Calculations on isolated Ca atom on substrate-free 1H-WS<sub>2</sub> single layer with a through-thickness S divacancy, one S atom missing from each face at the same lateral site (where it lands) with r2SCAN+rVV10 yield a Bader charge of Ca of 1.47 e, a Hirshfeld moment of Ca of 0.00 μB, a net spin moment of 0 μB, a shortest Ca-S distance of 2.96 Å and a shortest Ca-W distance of 3.03 Å.